When pyrochlore La2Ti2O7 [Fd-3m] (ion: O, by: vacancy, directions: 3) is calculated with a search for hops corrected in HSE06 (with a learned potential, which alone relaxed some or all structures), the HSE06 migration energy for three-dimensional vacancy-mediated O diffusion is 0.24 eV.

We ran r2SCAN+rVV10 on Rb4Y3BiO8 [P6_3/mmc] and found that its magnetic moment is 0.00 μB/atom.